Simulation summary

Sn3ZnO4 in Pmm2, biaxially strained by -1.5% in the (001) plane; MACE-MPA-0+D3(BJ) (machine-learned potential); elastic strain energy: 3.600 meV atom⁻¹; half-trace of the in-plane stress tensor (compression negative): -2.142 GPa